Computed values

According to r²SCAN, an O atom (bonded to 2 In, 1 Ga and 1 Zn; 3.26 Å from the defect) at an O vacancy (charge 0; the missing O was bonded to 1 In, 1 Ga and 2 Zn; nearest metals In at 1.5 Å, Ga at 1.8 Å, Zn at 2.2 Å, Zn at 2.7 Å and Ga at 3.5 Å) in amorphous InGaZnO$_{4}$ cooled from the melt at 3 K/ps (remark: such values missed their lab check; a learned potential made the glass; includes a lasting rearrangement of the glass) has a C_Q (e²qQ/h) of ¹⁷O of 1.45 MHz and a η (EFG) of 0.85.